Computed values

- CuInSn₃S₈ (R3m): r2SCAN+rVV10 magnetic moment per atom 0.00 μB per atom
- ZrFeAl (Amm2): r2SCAN meta-GGA (remark: the magnetic order is undecided) magnetic moment per atom 0.16 μB per atom
- CuPdSe₂ (C2/m): r2SCAN+rVV10 magnetic moment per atom 0.00 μB per atom
- CaLaCuSi3 (Fmmm): r2SCAN meta-GGA magnetic moment per atom 0.00 μB per atom
- MoRu₃P₂ (Pmc2₁): r2SCAN meta-GGA magnetic moment per atom 0.00 μB per atom
- HfZr₅N₅ (C2/m): r2SCAN meta-GGA magnetic moment per atom 0.00 μB per atom
- CoPdP (P4/nmm): r2SCAN meta-GGA magnetic moment per atom 0.00 μB per atom
- quadruple perovskite LaCu₃Ru₄O₁₂: r2SCAN meta-GGA magnetic moment per atom 0.20 μB per atom